Simulation summary

crystal & symmetry & theory & result \\
\hline
CaHAt & P4/nmm & r2SCAN shifted to the HSE06 gap with spin–orbit coupling & energy at which direct absorption first reaches 1 per micrometre 3.33 eV; calculated optical absorption onset relative to E_g 0.46 eV; energy at which direct absorption first reaches 10 per micrometre 3.67 eV; direct contribution to the absorption coefficient at 589 nm 0.00 per μm; ideal solar cell efficiency η (thickness L = 0.5 μm, direct absorption) 1.8 % \\
C₇H₄O₂ClF & P1̄ & r2SCAN+rVV10 & C 2p electron count per atom (filled states) 2.6; VBM-referenced center of mass of the occupied C 2p partial DOS -4.82 eV; H 1s electron count per atom (filled states) 0.6; VBM-referenced center of mass of the occupied H 1s partial DOS -6.02 eV; O 2p electron count per atom (filled states) 4.7; VBM-referenced center of mass of the occupied O 2p partial DOS -4.01 eV \\
Ca2Tc3O8 & C2/m & r2SCAN & Tc 4d electron count per atom (filled states) 4.8; VBM-referenced center of mass of the occupied Tc 4d partial DOS -3.56 eV; O 2p electron count per atom (filled states) 5.0; VBM-referenced center of mass of the occupied O 2p partial DOS -4.04 eV \\
nickel zirconium sulfide (NiZr₂S₄) & Cm & r2SCAN & density-of-states mass of conduction electrons 2.4 m_e; N_C (300 K) 9.1e+19 cm^-3; energy separation between the two lowest conduction bands 0.36 eV; hole effective mass m_p* 0.50 m_e; hole density-of-states effective mass 0.52 m_e; valence band effective density of states N_v at room temperature 9.5e+18 cm^-3 \\